Ag2GeTe3 in Cc by r²SCAN+rVV10 -> G 12.0 GPa, Young's modulus 32.3 GPa, Poisson's ratio 0.35, density 6.09 g cm⁻³, B 32.7 GPa, A^U 2.6
Sc3Pd5Ag intermetallic in P63/mcm by r²SCAN -> N(EF) 0.49 per eV per atom
Co3FeO8 (cobalt iron oxide) in Cc by r²SCAN+U -> 11 component of the elastic stiffness tensor in Voigt notation 285 GPa, 12 component of the elastic stiffness tensor in Voigt notation 106 GPa, 13 component of the elastic stiffness tensor in Voigt notation 78.0 GPa, 22 component of the elastic stiffness tensor in Voigt notation 282 GPa, 23 component of the elastic stiffness tensor in Voigt notation 73.6 GPa, 33 component of the elastic stiffness tensor in Voigt notation 167 GPa
LaMg5Ga3 intermetallic in Cmcm by r²SCAN -> Mg–Ga nearest-neighbor distance 2.69 angstrom, La–Ga nearest-neighbor distance 3.29 angstrom
TiNbMoRh intermetallic in P4mm by r²SCAN -> Nb–Mo nearest-neighbor distance 2.72 angstrom, Ti–Mo nearest-neighbor distance 2.72 angstrom, Ti–Rh nearest-neighbor distance 2.73 angstrom
V2Ni8Ge (vanadium nickel germanide) in C2/m by r²SCAN -> V–Ni nearest-neighbor distance 2.40 angstrom, minimum Ni–Ni interatomic distance 2.45 angstrom, Ni–Ge nearest-neighbor distance 2.48 angstrom
K6Na2MnW6O24·12H2O in R-3m by r²SCAN+U -> principal component of the electric field gradient at the tungsten site -14.3 ×10²¹ V/m², η of the EFG at W 0.30
NaPb2GaO6 (sodium lead gallium oxide) in R3 by HSE06 -> calculated VBM–CBM gap 1.54 eV
Y6PtTe5 in C2/m by HSE06 -> calculated fundamental gap including spin–orbit effects 0.00 eV
Na2Ba4Ru2O11 (sodium barium ruthenium oxide) in Amm2 by r²SCAN -> mean atomic volume 15.3 Å^3/atom
VWIr6 intermetallic in P4/mmm by r²SCAN -> minimum Ir–Ir interatomic distance 2.70 angstrom, V–Ir nearest-neighbor distance 2.71 angstrom, W–Ir nearest-neighbor distance 2.72 angstrom
Nb2Mn3Pt4 intermetallic in C2/m by r²SCAN -> mean Nb Bader volume 13.4 Å^3, mean Mn Bader volume 11.3 Å^3, mean Pt Bader volume 19.4 Å^3
LiInTe2 (lithium indium telluride) in Pna21 by r²SCAN+rVV10 -> centroid of the occupied Te 5p PDOS (E_VBM = 0) -1.61 eV
Rh3PtGe2 in Pmc21 by r²SCAN -> reflectivity for light of wavelength 450 nm 52 %, reflectivity for light of wavelength 550 nm 54 %, reflectivity for light of wavelength 633 nm 56 %, reflectivity for light of wavelength 650 nm 57 %
LaAuO2 (lanthanum gold oxide) in R-3m by HSE06 -> calculated VBM–CBM gap 3.72 eV
CaCu2Ga3 intermetallic in P6/mmm by r²SCAN -> mean Ca Bader volume 13.8 Å^3, mean Cu Bader volume 15.3 Å^3, mean Ga Bader volume 18.3 Å^3
Sc3Fe2Si4 (scandium iron silicide) in C2/m by r²SCAN -> 46 component of the elastic stiffness tensor in Voigt notation -2.5 GPa
CaCoZn2Ga intermetallic in P4/mmm by r²SCAN -> mean Ca Bader volume 14.9 Å^3, mean Co Bader volume 15.6 Å^3, mean Zn Bader volume 20.5 Å^3, mean Ga Bader volume 22.2 Å^3
NiPd9Zn2 intermetallic in P4/mmm by r²SCAN -> magnetic moment at the Ni site 1.01 μB
RbAgBaBr4 (rubidium silver barium bromide) in P21/m by r²SCAN+rVV10 -> VB1–VB2 splitting 0.01 eV
Rb2Pd3P2 (rubidium palladium phosphide) in C2 by r²SCAN+rVV10 -> position of the reflectivity dip 520 nm, reflectance R(λ_dip) 24 %
MgNiRuSi (magnesium nickel ruthenium silicide) in F-43m, Ru-99 Mossbauer data by r²SCAN -> Ru Mössbauer shift δ (w.r.t. Ru metal) -0.43 mm/s, eQV_zz(Ru) 0.00 mm/s
IrPtZn2 intermetallic in P4/mmm by r²SCAN -> CIELAB lightness L* 80, colour parameter a* 0.00, colour coordinate b* 4, C*ab 4
FeIr5Al6 intermetallic in Cmmm by r²SCAN -> electronic density of states N(EF) with SO coupling 0.11 per eV per atom, E_coh with spin-orbit coupling 5.75 eV atom⁻¹
KNaPtF6 (potassium sodium platinum fluoride) in P312 by r²SCAN -> calculated smallest same-k valence-to-conduction gap with SOC 3.10 eV
SrNiZn in P-6m2 by r²SCAN -> resistivity × MFP, worst axis 21.8 ×10⁻¹⁶ Ω m²
Sc2CrH6 (scandium chromium hydride) in Fm-3m by r²SCAN -> mean atomic volume 7.8 Å^3/atom
CuO7Rb4Si2 in P-1 by r²SCAN -> 44 component of the elastic stiffness tensor in Voigt notation 27.8 GPa, 55 component of the elastic stiffness tensor in Voigt notation 19.6 GPa, 66 component of the elastic stiffness tensor in Voigt notation 15.8 GPa, 14 component of the elastic stiffness tensor in Voigt notation -3.3 GPa, 15 component of the elastic stiffness tensor in Voigt notation 1.1 GPa, 16 component of the elastic stiffness tensor in Voigt notation 1.8 GPa
FeReF6 in C2/m by r²SCAN+U -> absolute local spin moment on Fe including SOC 3.48 μB, absolute local spin moment on Re including SOC 1.43 μB, net spin moment with SOC 1.06 μB per formula unit
C10H14ClN3O2 in Cc by r²SCAN+rVV10 shifted to the HSE06 gap -> principal refractive index at 589 nm (axis inclined 37° to c) 1.56, index of refraction for b-polarized light (589 nm) 1.88, real part of the refractive index at 589 nm with the electric field 19° off the a axis 2.15
Nb2Cr3Si3 (niobium chromium silicide) in Amm2 by r²SCAN -> N(EF) 0.68 per eV per atom
Y2NiAl2 intermetallic in Immm by r²SCAN -> mean Y Bader volume 17.8 Å^3, mean Ni Bader volume 28.2 Å^3, mean Al Bader volume 20.3 Å^3